Computed values

FeIr₃ (#221) (-1.6% strain applied along the [001] axis) was studied in LDA, where its theoretical band gap equals 0.0 eV.
Within rVV10, Sb₄SeS (#164) (cell parameters taken from Bi₄SeS) is found to have a theoretical band gap of 0.0 eV.
Within PBEsol, V₅W₃ (#123) is found to have a volume of 14 Å³ per atom.
Sc2In2Al3As7 (Cm) was studied in r2SCAN, where its mean distance from the As site to its 6 nearest neighbours equals 2.735 Å.
CdSiAs₂ (cadmium silicon arsenide) (#38) was studied in HSE06, where its density of states within about 0.4 eV of the Fermi level equals 0.174 states/eV per atom.
Within r2SCAN, Nb₂Ru₅ (#166) is found to have a density of 11.08 g/cm³, a mean distance to the nearest neighbour of 2.677 Å, a lattice constant a of 2.742 Å, a lattice constant c of 47.72 Å and a mean distance from the Nb site to its 12 nearest neighbours of 2.801 Å.
Mn₄PdPtNi₄ (#83) was studied in r2SCAN+rVV10, where its formation energy equals -0.3 eV per atom.
Within PET-OMat-S (machine-learned potential), ZrNbSiGe (#47) ((100) biaxial strain, ε = -1%) is found to have a volume of 17 Å³ per atom.
Within HSE06, tetragonal perovskite barium titanate (remark: doubtful: it includes the strain energy of another functional's geometry) is found to have an energy relative to the Amm2 structure of 1.66 meV/atom.
BeCd₃Se₂Te₂ (#25) was studied in SevenNet-l3i5 (machine-learned potential), where its volume equals 29 Å³ per atom.
CaLa₅S₈ (#82) was studied in r2SCAN, where its elastic constant C33 equals 127.2 GPa, its elastic constant C44 equals 30.97 GPa, its Poisson's ratio (Hill average) equals 0.294, its longitudinal speed of sound in a polycrystal equals 4.893 km/s, its transverse speed of sound in a polycrystal equals 2.644 km/s and its elastic Debye temperature equals 305.4 K.
MgCdSnPbS4 (I-4) was studied in PET-OMat-S (machine-learned potential), where its volume equals 30 Å³ per atom.